Compound, Symmetry, System, Method, Result, experimental value
Br2 Cl4 Ti1 Y1, P1, -, BEEF-vdW, largest spin moment on one atom 0.891 μB; energy of mixing from YBrCl2 and TiBrCl2 in the P1 structure 16.28 meV/atom, -
C4 Hf1 Mo2 Ta1, Cmmm, -, PBEsol, volume 10.8 Å³/atom, -
Cd4 Pb1 Se4 Te1, Cm, -, PET-MAD-S 1.6+D3(BJ) (machine-learned potential), transverse speed of sound in a polycrystal 1.134 km/s; elastic Debye temperature 121.6 K, -
Bi4 Ir4 Se3 Te1, R3, -, r2SCAN, calculated smallest direct gap 1.092 eV, -
ZnAl2GeN4, I-42m, -, vdW-DF2, calculated smallest direct gap 2.467 eV, -
BaGeO3 (barium germanate), R-3, "+1% (11-20) biaxial strain, out-of-plane dimension fixed", rigid-ion Morse (force field), "energy relative to the unstrained cell 2.462 meV/atom; mean in-plane stress, positive in tension 2.770 GPa", -
CaCoPtO6, P312, -, PET-OMat-S (machine-learned potential), bulk modulus 98 GPa, -
Li2PbGeS4, I-42m, -, HSE06, lattice constant a 6.509 Å; lattice constant c 7.876 Å; density 4.200 g/cm³; mean distance to the nearest neighbour 2.380 Å; mean distance from Li to its 4 nearest neighbours 2.454 Å, "a = 6.522, c = 7.76 Å (tetragonal, 173 K), density 4.244 g/cm³ (tetragonal, 173 K, calculated from X-ray cell)"